Simulation summary

formula; system; method; remark; Ru Bader charge, transition-state configuration of migration [e]; total magnetic moment at the transition state of migration [μ_B]; distance from Ru to its nearest atom at the transition state of migration [Å]; transition-state strain energy of the glass matrix for migration [eV]
amorphous BN (sp²-bonded) containing one interstitial Ru atom; charge 0, mean over cells; DFT (r2SCAN); the glass is a bond-switching model; 0.54; 1.3; 2.05; 0.57